A lithium atom occupying an indium lattice site in GaInZnO4 (space group R3m) was studied in DFT-HSE06 (remark: the host's gap may be too narrow), where its transition level ε(+1/+2) measured from the VBM equals 0.76 eV, its transition level ε(+1/+2) measured down from the CBM equals 2.29 eV, its transition level ε(−2/−1) measured from the VBM equals 1.16 eV and its transition level ε(−2/−1) measured down from the CBM equals 1.90 eV.
Within DFT-PBEsol, the band of the torsion of OH bonded to Hf (one mode per cell) at the reacting site before the step Hf-O-H* + SiH3(NiPr2) → Hf-O-SiH3* + HNiPr2 (earlier: HfCl4 binds at O-H and loses Cl as HCl, then H2O replaces the grafted group's Cl with OH, releasing HCl (three times)) on α-cristobalite SiO2(101) with a single-silanol density of 4.9 nm⁻² (simulation cell of 1.6 nm²) (remark: such values missed their lab check in r2SCAN+rVV10; less sure, as it couples to atoms that were held) is found to have a vibrational frequency in the harmonic approximation of 419 cm⁻¹.